Computed values

[PET-OMat-S (machine-learned potential)] YScSi2O7 (space group C2), +0.75% biaxial strain in the (001) plane: strain energy = 0.886 meV/atom, ⟨σ∥⟩ (tension positive) = 1.537 GPa
[PET-MAD-S 1.6 (machine-learned potential)] LiPb2O6I (space group Fm-3m), -1.5% biaxial strain in the (111) plane: strain energy = 3.914 meV/atom, ⟨σ∥⟩ (tension positive) = -3.304 GPa
[DFT-LDA] ordered Ga0.5In0.5Sb (space group P3m1, trigonal), (0001)-plane biaxial strain: +2%, cell clamped out of plane (remark: doubtful): strain energy = 8.552 meV/atom
[GFN1-xTB (tight binding)] Ti4CN3 (space group Cmmm, orthorhombic), uniaxial strain ε = +1.6% along [001]: strain energy = 2.246 meV/atom, longitudinal stress in uniaxial tension (+) or compression (−) = 4.531 GPa
[PET-OMat-S (machine-learned potential)] ordered NaMnAs0.5Sb0.5 (space group P4mm, tetragonal), biaxial ε∥ = -2.25%, (001) plane (remark: doubtful: it relaxed to a cell whose proportions differ from the given one's by over 8%): strain energy = 4.334 meV/atom, ⟨σ∥⟩ (tension positive) = -1.457 GPa
[PET-OMAD-S (machine-learned potential)] ordered Sn0.125Ge0.875 (space group Amm2, orthorhombic), uniaxial strain ε = +2% along [100]: strain energy = 2.595 meV/atom, longitudinal stress in uniaxial tension (+) or compression (−) = 1.666 GPa
[SevenNet-l3i5 (machine-learned potential)] Fe3CoB4 (space group Pm), -3.6% uniaxial strain along [010], other dimensions held: strain energy = 12.33 meV/atom, longitudinal stress in uniaxial tension (+) or compression (−) = -13.98 GPa
[PET-OMAD-S (machine-learned potential)] ordered Ga0.75Al0.25As (space group Pmm2, orthorhombic), uniaxial strain ε = +2% along [100]: strain energy = 2.544 meV/atom, longitudinal stress in uniaxial tension (+) or compression (−) = 1.807 GPa
[rev-vdW-DF2] PdSeS (space group P21/c, monoclinic), uniaxial strain ε = +2% along [001] (remark: doubtful): strain energy = -0.371 meV/atom
[PET-MAD-S 1.6 (machine-learned potential)] TlBiSeTe (space group R3m, rhombohedral), biaxial ε∥ = -3%, (0001) plane: strain energy = 8.548 meV/atom, ⟨σ∥⟩ (tension positive) = -1.415 GPa
[r2SCAN meta-GGA] CdHgSe2 (space group R3m), -3% biaxial strain in the (0001) plane: strain energy = 14.37 meV/atom, ⟨σ∥⟩ (tension positive) = -2.552 GPa
[PET-OMAD-S (machine-learned potential)] ordered Sn0.25Si0.25Ge0.5 (space group Cm, monoclinic), biaxial ε∥ = -3%, (100) plane: strain energy = 16.49 meV/atom, ⟨σ∥⟩ (tension positive) = -3.558 GPa
[GFN1-xTB (tight binding)] WZrS4, sheet, -0.5% uniaxial strain in its plane, at right angles to a shortest lattice vector: strain energy = 0.258 meV/atom, in-plane uniaxial stress (+ tensile, − compressive) = -0.292 N/m
[DFT-LDA] ordered Hg0.5Zn0.5S0.5Se0.5 (space group R3m, rhombohedral), (0001)-plane biaxial strain: +3%, cell clamped out of plane: strain energy = 18.62 meV/atom, ⟨σ∥⟩ (tension positive) = 4.016 GPa
[GFN1-xTB (tight binding)] willemite-II silicon nitride, biaxial ε∥ = -1.5%, (111) plane: strain energy = 6.449 meV/atom, ⟨σ∥⟩ (tension positive) = -6.711 GPa
[MACE-MPA-0 (machine-learned potential)] Ge2PbC3 (space group P3m1), -0.75% uniaxial strain along [0001] (remark: doubtful: it relaxed to a cell whose proportions differ from the given one's by over 8%): strain energy = 0.292 meV/atom, longitudinal stress in uniaxial tension (+) or compression (−) = -0.812 GPa
[PET-MAD-S 1.6 (machine-learned potential)] B2 AuCd (space group Pm-3m), +2.4% biaxial strain in the (001) plane: strain energy = 0.391 meV/atom, ⟨σ∥⟩ (tension positive) = 0.220 GPa
[SevenNet-0 (machine-learned potential)] ordered SnS0.25Se0.5Te0.25 (space group Pmmm, orthorhombic), [001]–[010] shear strain: +6.75%: strain energy = 1.542 meV/atom, stress in shear = 0.401 GPa
[SevenNet-l3i5 (machine-learned potential)] ordered Ga0.75Al0.25N (space group Cm, monoclinic), (010)-plane biaxial strain: -3%, cell clamped out of plane: strain energy = 28.55 meV/atom, ⟨σ∥⟩ (tension positive) = -14.17 GPa
[EAM (force field)] intermetallic TiTaMo6 (space group P4/mmm, tetragonal), uniaxial strain ε = +3% along [100]: strain energy = 12.26 meV/atom, longitudinal stress in uniaxial tension (+) or compression (−) = 8.241 GPa
[MACE-MPA-0 (machine-learned potential)] hafnium zirconium titanium nitride HfZr2Ti3N6 (space group Cm, monoclinic), biaxial ε∥ = -1.5%, (001) plane: strain energy = 8.149 meV/atom, ⟨σ∥⟩ (tension positive) = -8.242 GPa
[GFN1-xTB (tight binding)] hcp Cu (space group P63/mmc), +0.8% biaxial strain in the (0001) plane: strain energy = 0.482 meV/atom, ⟨σ∥⟩ (tension positive) = 0.887 GPa
[PBE+D3(BJ)] Bi3SbTe6 (space group Pm, monoclinic), (001)-plane biaxial strain: +4.5%, cell clamped out of plane (remark: doubtful): strain energy = 35.13 meV/atom
[GGA-PBEsol] alpha-copper indium diselenide, biaxial ε∥ = -1%, (001) plane: strain energy = 0.988 meV/atom, ⟨σ∥⟩ (tension positive) = -0.633 GPa